1. orthorhombic Y4C5(100)/cubic SrO(100): r2SCAN+rVV10 with HSE06 band edges (remark: this method failed a lab check: a barrier's change between two metals on one substrate) electron barrier 0.637 eV, hole barrier 4.14 eV
2. tetragonal Sn(110)/rock-salt NaI(100): r2SCAN+rVV10 with HSE06 band edges (remark: this method failed a lab check: a barrier's change between two metals on one substrate) electron barrier 2.65 eV, hole barrier 1.82 eV
3. 1T-PdTe2(0001)/tetragonal PbTiO3(100): r2SCAN+rVV10 with HSE06 band edges (remark: this method failed a lab check: a barrier's change between two metals on one substrate) electron barrier 1.58 eV, hole barrier 1.27 eV
4. monolayer SnSe2 on a TaS2 electrode: r2SCAN+rVV10 with HSE06 band edges (remark: this method failed a lab check: a barrier's change between two contacts, against spectra) electron barrier 0.911 eV, hole barrier 0.524 eV